{"compound": "RuCoSi", "space_group": "#129", "system": "+1.5% biaxial strain in the (001) plane", "method": "SevenNet-l3i5 (machine-learned potential)", "E_strained − E_unstrained [meV atom⁻¹]": 3.171, "mean in-plane stress (negative in compression) [GPa]": 2.759}
{"compound": "BaMgAg₂Al", "space_group": "#119", "system": "+0.5% uniaxial strain along [110]", "method": "PBEsol", "density of states N(E) averaged over approximately E_F ± 0.2 eV [states/eV per atom]": 0.566, "E_strained − E_unstrained [meV atom⁻¹]": 0.066, "uniaxial stress (tension positive) [GPa]": 0.159}
{"compound": "W₂C", "space_group": "#162", "system": "-1% biaxial strain in the (11-20) plane", "method": "LDA", "density of states N(E) averaged over approximately E_F ± 0.2 eV [states/eV per atom]": 0.570}
{"compound": "Cs₃PO₂S₂", "space_group": "#44", "method": "r2SCAN", "remark": "doubtful", "orientationally averaged effective hole mass (harmonic average) [m0]": 1.695}
{"compound": "Au3NiSn3", "space_group": "R-3", "method": "r2SCAN", "ρ [g/cm3]": 11.69, "mean distance to the closest neighbouring atom [Å]": 2.700, "unit cell dimension a [Å]": 7.615, "c lattice constant [Å]": 17.07, "mean distance d_avg of the 9 nearest atoms from the Ni site [Å]": 2.777}
{"compound": "ordered Al₀.₅Ga₀.₅In₃N₃As", "space_group": "#8", "method": "PBEsol", "E_form [eV per atom]": -0.1}
{"compound": "BePb₃S₄", "space_group": "#121", "method": "mTASK", "electron band mass [m0]": 1.05}
{"compound": "ZrTi₂Mo", "space_group": "#123", "method": "RPA@r²SCAN", "E_form [eV per atom]": 0.0}
{"compound": "SrRu₂Pb₂", "space_group": "#139", "method": "r2SCAN", "mean atomic volume [Å³ per atom]": 24}
{"compound": "Ru2MoCrN4", "space_group": "P-6m2", "method": "SevenNet-l3i5 (machine-learned potential)", "second-order elastic constant C44 [GPa]": 59.53, "ν_VRH": 0.395}
{"compound": "Ga₂Al₄N₃P₃", "space_group": "#8", "system": "+1% biaxial strain in the (100) plane", "method": "HSE06", "longest Al–neighbour distance in the first coordination sphere [Å]": 2.017, "(100) out-of-plane strain [%]": -0.672}
{"compound": "BaCo₂Ge", "space_group": "#194", "method": "r2SCAN", "remark": "doubtful", "orbital magnetic moment of the most magnetic element [μ_B]": 0.057}